First-principles data

Q: What does DFT (PBEsol) give for Hg₄Te₃Se (P4̄3m, no. 215)?
A: The calculated energy band gap is 0.00 eV.

Q: What does DFT (PBE) give for CsS2O6 (R-3m)?
A: The calculated energy band gap is 0.78 eV.

Experiment gives unstrained TiO2 (phase not stated) a band gap of 3.0 eV (298 K).
Task: estimate the DFT (PBEsol) result for TiO2 (Fd-3m) (-2.4% biaxial strain in the (001) plane).
Answer: calculated energy band gap 3.27 eV

Q: What does DFT (PBEsol) give for MgSnSi2O7 (C2)?
A: The calculated energy band gap is 3.24 eV.